* C15H9BF2O3 (No. 2): r2SCAN+rVV10 calculated band gap 1.98 eV
* BeLi2O4Pb (No. 82): HSE06 calculated band gap 3.10 eV
* CoSSb (No. 198): HSE06 calculated band gap 1.40 eV [observed: CoSSb (Pbca): band gap = 0.69 eV (thermal gap from high-temperature resistivity, Arrhenius fit of resistivity)]
* Ag7F12Pb (No. 8): HSE06 calculated band gap 0.00 eV
* C6H12O2N2 (No. 2): HSE06 calculated band gap 6.01 eV
* MgInMoO4 (Imma): HSE06 calculated band gap 2.03 eV
* Au2Ge4La3Rh2 (No. 71): r2SCAN calculated band gap 0.00 eV
* C11H18BNO5 (P21): r2SCAN+rVV10 calculated band gap 4.25 eV
* CsFe(HPO4)F2 (C2221): HSE06 calculated band gap 4.34 eV
* K3PuO4 (Cmmm): HSE06 calculated band gap 3.12 eV
* MnVP2O7 (C2): HSE06 calculated band gap 3.55 eV
* Ba2K3O6Os (No. 12): HSE06 calculated band gap 2.75 eV
* tavorite-type FeHO5S: HSE06 calculated band gap 3.80 eV
* CrGeMn2Se6 (No. 146): HSE06 calculated band gap 0.00 eV
* Ba4O12Ta2TiZn (No. 123): HSE06 calculated band gap 2.84 eV
* CaCuZn (No. 51): r2SCAN calculated band gap 0.00 eV
* EuFeH6K (No. 216): HSE06 calculated band gap 2.07 eV
* C24H24N10O2Pd (No. 2): HSE06 calculated band gap 2.94 eV
* GaNpO (No. 59): HSE06 calculated band gap 0.00 eV
* Fr2H5N (No. 8): HSE06 calculated band gap 3.57 eV
* GaPd3Sb (No. 11): HSE06 calculated band gap 0.00 eV
* AgCl3Li2 (No. 43): r2SCAN calculated band gap 3.63 eV
* Na2O9S2V (No. 19): HSE06 calculated band gap 4.17 eV
* AsFeO5Pa (No. 15): HSE06 calculated band gap 3.13 eV